Calculated properties

Formula & Space group & Case & Method & Remark & Result \\
\hline
HfSiO$_{4}$ & I4$_{1}$/amd & P substitutional on Si adjacent to a La substitutional on Hf, charge -1, spin 1/2, about C1 symmetry, nucleus: P with 4 O at 1.58 to 1.68 Å, part of the defect and with the most spin & hybrid DFT (HSE06) & this charge is never the stable one; the isotropic part lacks core polarization & principal ³¹P hyperfine value (smallest in size) 2634 MHz; principal ³¹P hyperfine value (middle in size) 2669 MHz; principal ³¹P hyperfine value (largest in size) 3061 MHz \\
perovskite SrTiO3 with 4 Na for Sr and 4 Ta for Ti in 8 formula units & - & one quasi-random cell, stress-free, space group P1 & DD-PBE0 on r²SCAN+rVV10 geometries & not checked against measurements & computed band gap 3.8 eV \\
fluorinated m-HfO$_{2}$($\bar{1}$11) slab with F coverage of 18.3 nm⁻² & - & one impact of a neutral 25 eV Cl atom, incident along the normal, on a line that passes 1.14 Å from F 1.0 Å above the top and 1.30 Å from Hf 0.5 Å below the top, slab at 0 K, at the moment of the greatest force on the projectile & DFT (r2SCAN) & not checked against measurements; one trajectory, not a mean & potential energy (relative to the slab at rest and the projectile far away) 12.75 eV \\
reaction Ru(Me-amd)2(CO)2* + O* → Ru(Me-amd)(CO)2* + CH3NC(CH3)(O)NCH3* on Ru(10-15) precovered with 5.9 O per nm² & - & 1.69 nm² cell, Me-amd: N,N'-dimethylacetamidinate & harmonic transition-state theory on optB88-vdW//rev-vdW-DF2 & the same calculation in rev-vdW-DF2 missed its lab check on clean surfaces' barriers; the layer rearranges into a higher form than its reference, and a lower one may exist; the search may have missed a lower arrangement of the layer; the path's real top is probably higher; only an estimate, as no saddle converged; may be too fast, as any rise to the separated fragments isn't counted & log10 of the forward rate constant in s⁻¹ (200 °C, per site at unit coverages) -3.3; log10 of the forward rate constant in s⁻¹ (300 °C, per site at unit coverages) -0.7; log10 of the forward rate constant in s⁻¹ (400 °C, per site at unit coverages) 1.1 \\
SiO$_{2}$(101) (α-cristobalite, 4.9 single silanols/nm²) & - & reaction O-Sn(NMe2)3* + H2O2 → O-Sn(NMe2)2(OOH)* + HNMe2 (co-reactant's ligand exchange; following O-H* + Sn(NMe2)4 → O-Sn(NMe2)3* + HNMe2; the grafted Sn is bonded to one O of the surface), 1.63 nm² cell & r²SCAN+rVV10 & - & zero-point correction to the activation barrier (from the adsorbed state) -0.08 eV; zero-point correction to the transition-state energy (relative to the separated reactants) 0.00 eV; zero-point correction to the adsorption energy before reaction 0.08 eV; zero-point correction to the reaction energy (from the separated reactants to the separated products) 0.04 eV \\
Ag & Fm-3m & free-standing 1.19 nm thick (111) film, 5 atomic layers, with 6.9 Cl atoms/nm² adsorbed in an ordered layer on the top face, 300 K, current along [10-1] & PBEsol on rescaled r²SCAN geometries & not checked against measurements; the adsorbed atoms are so close that they probably repel and overlap & ballistic conductance per width (Fermi level shifted by -0.2 eV) 10.5 G₀/nm; ballistic conductance per width (Fermi level shifted by -0.1 eV) 10.2 G₀/nm; ballistic conductance per width (Fermi level shifted by +0.1 eV) 9.41 G₀/nm; ballistic conductance per width (Fermi level shifted by +0.2 eV) 9.30 G₀/nm \\
W(110)-(2×1) with 0.5 ML of O in threefold hollow sites & - & O atom (bonded to 3 W of the surface) of reacted HCOOH (split into CH2O (on W) and O (on W)), coverage 0.88 per nm² & r²SCAN ΔSCF on r²SCAN+rVV10 geometries & not checked against measurements; other products may be lower & core-level O 1s binding-energy shift (relative to O bonded to C in gaseous HCOOH, after adding the adsorbate-free surface's work function) -3.49 eV; initial-state part of the O 1s shift (relative to O bonded to C in gaseous HCOOH, after adding the adsorbate-free surface's work function) 1.32 eV; final-state (screening) part of the O 1s shift (relative to O bonded to C in gaseous HCOOH, after adding the adsorbate-free surface's work function) -4.81 eV \\
the gas-phase dissociation CoCp(CO)(OH2) → Co(CO)(OH2) + Cp & - & - & r²SCAN-D4//ωB97X-D3(BJ) & not checked against measurements; a ground state's spin is unsure & bond dissociation energy at 0 K 2.94 eV \\
Cu & Fm$\bar{3}$m & Mg_Cu–P_Cu defect pair, 108-site supercell & DFT (r2SCAN) & this method missed its lab check on indium's pairs in Cu and Ag & binding energy (of the most stable configuration found, positive if they attract) 0.055 eV \\
bare Ge(100), with buckled dimers (p(2×2)) & - & band of the Mo-O stretch of O bonded to Mo (one mode per cell) at the reacting site after the step MoO2Cl* → MoO2* + Cl* (earlier: MoO2Cl2 dissociates at its bond to Cl), 1.3 nm² cell & r²SCAN+rVV10 & not checked against measurements; the product may have lower forms & infrared intensity (per cell, field normal to the surface) 3.7 km/mol \\
thermal ALD Mo2N from Mo(CO)6 + (CH3)3CNH2 (in that order) on Mo/N-terminated β-Mo2N(001) & - & doses: 10 Pa for 2 s then 100 Pa for 10 s, with 5 s purges & a mean-field microkinetic model on RPBE//rev-vdW-DF2 (worse than guessing on published processes) & this model missed its lab check; the model lacks some of a nitride's states, so a lack of growth may be false; growth from the precursor alone may be false; the model has no sink for the precursor's carbon, so any that stays limits growth; self-limited growth, off the film's composition, with solid Mo2C favoured; not yet steady & net Mo growth per cycle (100 °C) 0.35 atoms/nm²; net N growth per cycle (100 °C) 0.00 atoms/nm² \\
missing silicon atom near the interface of pseudomorphic Si$_{0.5}$Ge$_{0.5}$ on Si(001) & - & 4.8 Å into the Si from interface 1, at a site bonded to 4 Si & DFT (r2SCAN) & one site in one model; one charge is only metastable; the same calculation in HSE06 missed its lab check & transition level above valence band of Si0.5Ge0.5 (+1/0) -0.36 eV \\
Hf$_{0.5}$Zr$_{0.5}$O$_{2}$/SiO$_{2}$/(001) Si heterostructure & - & Hf atom (bonded to 5 O at 1.89 to 2.17 Å; 2.9 Å from the defect's centre; 2.8 Å into the amorphous Hf0.5Zr0.5O2 from the SiO2/Hf0.5Zr0.5O2 interface nearest the channel's lower face) at interstitial H (charge +1; 4.9 Å into the amorphous Hf0.5Zr0.5O2 from the SiO2/Hf0.5Zr0.5O2 interface nearest the channel's upper face) in a stack & r²SCAN ΔSCF on HSE06 geometries & atoms' shifts narrowly missed their lab check; one small model of the interface; without the defect, a final state kept from drawing electrons into an empty level; a final state kept from drawing electrons into an empty level; the frozen core made Hf's shifts 21% too large in test molecules & core-level Hf 4f binding-energy shift (relative to the same atom without the defect) 0.13 eV \\
the reaction N2H4* → 2 NH2* on Ir(211) precovered with 1.6 acac per nm² & - & 1.82 nm² cell, acac: acetylacetonate & r²SCAN+rVV10//rev-vdW-DF2 & the same calculation in rev-vdW-DF2 missed its lab check on clean surfaces' barriers; the layer has a lower arrangement that the search missed; the layer rearranges into a higher form than its reference, and a lower one may exist; the search may have missed a lower arrangement of the layer; the clean surface's cell may differ in width & energy of the transition state less that on the clean surface, both relative to the gas 0.18 eV \\
In-Ga-O in the amorphous phase (In:Ga at. ratio 1:2) & - & O atom (bonded to 1 In and 2 Ga; to 3 Ga without the defect; 3.89 Å from the defect) at an O vacancy (charge 0; the missing O was bonded to 2 In and 1 Ga; nearest metals Ga at 1.6 Å, In at 1.7 Å, In at 2.7 Å, In at 2.9 Å and Ga at 3.4 Å) & DFT (r2SCAN) & not checked against measurements; a learned potential made the glass; with the core hole its sign may differ & initial-state O 1s binding-energy shift (relative to its element's mean in the defect-free film) -0.19 eV; initial-state O 1s binding-energy shift (relative to the same atom without the defect) -0.09 eV \\
HfZrO4 & Pc & Mg on Hf's site next to a vacancy of O, on the O site with 2 Hf + 1 Zr neighbours at a mean 2.11 Å, net spin 1 μB at charge -1 and 0 μB at charge -2, in a metastable form at charge -2 & DFT (r2SCAN) & - & mass-weighted displacement ΔQ between the charge states (-1/-2) 2.28 amu^½ Å; largest displacement of an atom between the charge states (-1/-2) 0.15 Å \\
Ga-Zn-O in the amorphous phase (Ga:Zn at. ratio 5:1) & - & O atom (bonded to 2 Ga and 1 Zn; 3.82 Å from the defect) at an O vacancy holding two H (charge 0; as two H on metals; the missing O was bonded to 3 Ga; nearest metals Ga at 1.8 Å, Ga at 2.1 Å, Ga at 2.2 Å, Ga at 3.1 Å and Zn at 3.4 Å) & LAK on r²SCAN geometries & such values missed their lab check; a learned potential made the glass & quadrupole coupling C_Q of ¹⁷O 5.33 MHz \\
α-AlF3(01-12) at its sixfold site & - & ligand transfer F* + HCl → Cl* + HF, which hands Cl to a top Al atom (originally bonded to 6 F), 1.92 nm² cell & ωB97M-V//r²SCAN+rVV10 & not checked against measurements & energy of the most strongly bound state found (relative to the separated reactants) -1.19 eV; reaction energy (from the most strongly bound state found to the separated products) 1.51 eV \\
zinc-blende InAs & F$\bar{4}$3m & Mo substitutional on In, charge +1, 2 unpaired electrons, no free-carrier scattering, 1e20 defects/cm³ & PBEsol (partly with r²SCAN force constants) + T-matrix and Boltzmann transport & the same calculation in r2SCAN missed its lab check on dopants that give free carriers; the defect's scattering is probably a little low; leaves out scattering by the defect's spin or reorientation; the host's gap nearly or wholly closes in this functional & reduction of the lattice thermal conductivity at 300 K 30 %; added thermal resistivity at 300 K 20 m K/kW \\
amorphous InGaZnO_x (In/Ga/Zn molar ratio 5/1/3) & - & In atom (with a share of the trapped electrons; neighbours O at 2.08, 2.12, 2.17 and 2.59 Å; nearest metal In at 3.03 Å; 1.7 Å from the defect) at an O vacancy (charge 0; the missing O was bonded to 2 In, 1 Ga and 1 Zn; nearest metals In at 1.7 Å, In at 1.9 Å, Zn at 2.6 Å, Ga at 3.2 Å and Ga at 3.3 Å) & DFT (r2SCAN) & such values missed their lab check, which had only other elements; a learned potential made the glass & quadrupole coupling C_Q of ¹¹⁵In 150 MHz; field-gradient asymmetry η 0.20 \\
Sb(N(CH$_{3}$)$_{2}$)3 + CH$_{3}$ → Sb(CH$_{3}$NCH$_{2}$)(N(CH$_{3}$)$_{2}$)2 + CH$_{4}$ (gas-phase abstraction) & - & - & PBE0-D3(BJ)//ωB97X-D3(BJ) & - & reaction enthalpy at 298 K -64.0 kJ/mol \\
Ni$_{2}$Al$_{3}$ & P$\bar{3}$m1 & vacancy-assisted Mg migration, starting from Mg on Ni's site and a vacancy of Ni, whose lowest pair has Mg moved to Al's site & RPBE on r²SCAN geometries & the same calculation in r2SCAN missed its lab check; an upper bound & activation energy of diffusion at a fixed vacancy concentration 1.65 eV \\
Ga-Zn-O in the amorphous phase (Ga:Zn at. ratio 2:1) & - & O atom (neighbours Ga at 1.78 Å (which has 4 O), Ga at 1.79 Å (4 O)), defect-free, quenched sample 4, 1 eV broadening, energy scale calibrated to ZnO's measured peak & r²SCAN with a full core hole & not checked against measurements; a learned potential made the glass & peak cross-section of the O K-edge absorption (1st of 4 peaks) 0.98 Mb; peak cross-section of the O K-edge absorption (2nd of 4 peaks) 0.95 Mb; peak cross-section of the O K-edge absorption (3rd of 4 peaks) 0.43 Mb; peak cross-section of the O K-edge absorption (4th of 4 peaks) 0.45 Mb \\
β-ZrF$_{4}$ ($\bar{1}$11) surface & - & reaction Zr* + F* + SiH4(g) → ZrH* + SiH3F(g) at a top Zr atom (originally bonded to 6 F), 1.80 nm² cell & r²SCAN+rVV10 & not checked against measurements & reaction energy of the ligand's uptake 1.23 eV \\
2H-WS$_{2}$ & - & N substitutional on S, net spin 1 μB at charge 0 and 0 μB at charge -1 & DFT (r2SCAN) & depends on the cell's size; from an extrapolated curve; such barriers missed their lab check, and real ones can be far lower & classical capture barrier from the configuration-coordinate curves (hole capture at charge -1) 0.26 eV \\
wurtzite GaN & P63mc & As on N's site next to Be on Ga's site, charge 0, spin 1/2, about Cs symmetry, nucleus: Ga with 3 N at 1.92 to 1.93 Å and 1 As at 2.30 Å, 2.3 Å from the atom with the most spin & PBEsol on HSE06 geometries & the isotropic part lacks core polarization & isotropic ⁶⁹Ga hyperfine coupling a -26.3 MHz; axial ⁶⁹Ga hyperfine coupling b (A∥ = a + 2b) 4.45 MHz \\
the gas-phase abstraction Al(CH3CH(CH3)O)(CH3)2 + H → Al(CH3C(CH3)O)(CH3)2 + H2 & - & - & PBE0-D3(BJ)//ωB97X-D3(BJ) & the same calculation in ωB97M-V missed its lab check on activation energies & activation enthalpy at 298 K (from separated reactants, doublet path) 1.6 kJ/mol \\
(110) GaAs capped with HfO$_{2}$ & - & Ga atom (bonded to 1 O at 1.98 Å and 3 As at 2.46 to 2.48 Å; 2.5 Å from the defect's centre; 1.0 Å into the GaAs from the interface) at an As dangling bond (backed by three Ga) (charge 0; spin moment 1 μB; 1.1 Å into the GaAs from the interface) in a stack & hybrid DFT (HSE06) & one small model of the interface & intrinsic-atomic-orbital (IAO) charge of Ga (ground state) 0.29 e \\
substitutional F on the O site in amorphous In-Ga-O (In:Ga = 1:1) & - & mean over sites & DD-PBE0 & a learned potential made the glass; not checked against measurements; a lower hop is often missed; one hop doesn't show how mobile it is & lowest single-hop barrier (charge +1, F moves to another place) 1.26 eV \\
4H-SiC & P63mc & Sc on Si's site next to interstitial O, 4H polytype, charge -1, on the Si site with 4 C at 1.88 to 1.89 Å and the C site with 4 Si at 1.89 Å & DFT (r2SCAN) & such values missed their lab check & initial-state C 1s binding-energy shift from the perfect crystal (mean over 2 atoms 3.1 Å from the defect's centre) -0.47 eV; initial-state Si 2p binding-energy shift from the perfect crystal (mean over 2 atoms 3.6 Å from the defect's centre) -0.56 eV; initial-state C 1s binding-energy shift from the perfect crystal (one atom 3.8 Å from the defect's centre) -0.07 eV; initial-state C 1s binding-energy shift from the perfect crystal (one atom 3.9 Å from the defect's centre) 0.02 eV; initial-state Si 2p binding-energy shift from the perfect crystal (one atom 4.0 Å from the defect's centre) -0.59 eV \\
sixfold-coordinated site on ScF$_{3}$(100) & - & reaction Sc* + 3 F* + 2 Ga(NMe2)3(g) → Sc vacancy + ScF(NMe2)2(g) + 2 GaF(NMe2)2(g) at a top Sc atom (originally bonded to 6 F), 1.62 nm² cell & r²SCAN+rVV10 & this method missed its lab check on which materials etch; includes a rearrangement of the surface; the vacancy's form may be peculiar to r2SCAN+rVV10 & overall reaction energy per atom removed 5.71 eV \\
α-Al$_{2}$O$_{3}$ & R$\bar{3}$c & Ru substitutional on Al, charge +2, spin 3/2, about C3 symmetry, nucleus: O with 3 Al at 1.91 to 2.08 Å and 1 Ru at 1.96 Å, 1.96 Å from the atom with the most spin, mean of 3 alike & hybrid DFT (HSE06) & - & net p spin on the atom (in its PAW sphere) 0.045 electrons \\